DFT results

formula & case & theory & remark & result \\
\hline
AlH3(N(CH3)3) adsorbed on Cu(111) & - & detailed balance with unit sticking on r2SCAN+rVV10//rev-vdW-DF2 & the same calculation in rev-vdW-DF2 missed its lab check on binding energies & log10 k$_{des}$(200 °C) in s⁻¹ -3.7; log10 k$_{des}$(300 °C) in s⁻¹ -0.2; log10 k$_{des}$(400 °C) in s⁻¹ 2.3 \\
H-capped Si(110) with H bonded 1:1 to the top-layer Si atoms & surface Si atom (bonded to 2 Si, and to 2 F of the adsorbate; 1.1 Å above the adsorbate-free surface's top heavy atom) beside reacted F2 (split into 2 × F (on Si)), surface coverage 0.80 nm⁻² & PBEsol ΔSCF on r2SCAN+rVV10 geometries & other products may be lower & Si 2p3/2 core ionization energy (relative to the vacuum level of the surface with no adsorbate, calibrated using one experimental peak) 106.26 eV; ΔBE(Si 2p3/2) vs. the substrate peak 2.23 eV \\